Computed values

At the r2SCAN level, W4Zr3Hf3N6S8Br4F2 (P3) shows a magnetic moment of 0.00 μB/atom.

According to r2SCAN+rVV10, SnLa6Te7 (R3) has a magnetic moment of 0.00 μB/atom.

According to r2SCAN+rVV10, In5Te6 (C2/m) has a magnetic moment of 0.00 μB/atom.

According to r2SCAN+rVV10, Ag2SrSiS4 (I222) has a magnetic moment of 0.00 μB/atom.

According to rev-vdW-DF2, In4Zn4Pd4IrLi3 (Fm-3m) has a magnetic moment of 0.00 μB/atom.

According to r2SCANh, Zn16Sn15O48Se (R3) has a magnetic moment of 0.00 μB/atom.

At the HSEsol level, PdMg7Ag16Si8Se32 (Cm) shows a magnetic moment of 0.00 μB/atom.

At the PBEsol level, KSbS2 (P21/c) shows a magnetic moment of 0.00 μB/atom.

At the r2SCAN level, Hf2N2Po (Immm) shows a magnetic moment of 0.00 μB/atom.

At the r2SCAN level, Ni4CoSb4Te (P3m1) shows a magnetic moment of 0.00 μB/atom.

At the HSE06 level, Ca2Mo3O8 (R3m) shows a magnetic moment of 0.00 μB/atom.

At the r2SCAN level, BiBeSrH (P3m1) shows a magnetic moment of 0.00 μB/atom.

At the r2SCAN level, La3SbN2 (Cmcm) shows a magnetic moment of 0.00 μB/atom.

According to r2SCAN, LaCa3H9 (P-3m1) has a magnetic moment of 0.00 μB/atom.

According to r2SCAN+D4, HfPo2 (P63mc) has a magnetic moment of 0.00 μB/atom.

At the PBEsol level, alpha-LaB3O6 shows a magnetic moment of 0.00 μB/atom.